First-principles data

With r2SCAN, we obtain for Ba(IO₃)₂·H₂O [C2/c, #15] a hole eff. mass (9° from c) of 2.7 mₑ, a hole effective mass at 9 degrees from the direction perpendicular to the bc plane of 7.4 mₑ and a b-axis hole mass mh,b of 24 mₑ.

With r2SCAN, we obtain for La₂MgN₂Cl₂ [I4/mmm, #139] a hole effective mass mh* in the (001) plane of 0.67 mₑ.

Calculations on PrPm2N3 [P-3m1] with r2SCAN yield a hole effective mass mh* in the (001) plane of 0.44 mₑ and a m*h,∥c of 0.46 mₑ.

With r2SCAN, we obtain for ordered BeGe₀.₅Si₀.₅As₂ [I4̄, #82] a hole effective mass mh* in the (001) plane of 0.33 mₑ and a m*h,∥c of 0.35 mₑ.

Calculations on LiSr₂GeH [P2₁/m, #11] with r2SCAN yield a b-axis hole mass mh,b of 0.29 mₑ, a hole eff. mass (6° from c) of 2.9 mₑ and a hole effective mass at 6 degrees from the direction perpendicular to the bc plane of 13 mₑ.

Calculations on SnP2N4 [Cmm2] with r2SCAN yield a m*h,∥c of 1.7 mₑ, a b-axis hole mass mh,b of 2.5 mₑ and a mh* (∥ a) of 4.3 mₑ.

With r2SCAN+rVV10, we obtain for empressite (AgTe) a mh* (∥ a) of 0.87 mₑ, a b-axis hole mass mh,b of 0.96 mₑ and a m*h,∥c of 2.4 mₑ.

With r2SCAN+rVV10, we obtain for HfSe2S [P21/m] a b-axis hole mass mh,b of 0.42 mₑ, a mh* (∥ a) of 2.9 mₑ and an out-of-plane hole effective mass (⊥ ab) of 13 mₑ.